Simulation summary

Si diffusion along the coincidence interface of Cu(111) with bcc Ta(110) (14:10 surface unit cells, twist angle 10.2°, in-plane strain in Ta of 3.1% and -2.7%) was studied in r²SCAN (remark: this method missed its lab check; an idealized interface; may depend on the cell's width), where its migration barrier of the pair of substitutional Si and a vacancy on Cu sites (along [-101]) equals 1.15 eV and its migration barrier of the pair of substitutional Si and a vacancy on Cu sites (along [1-21]) equals 1.15 eV.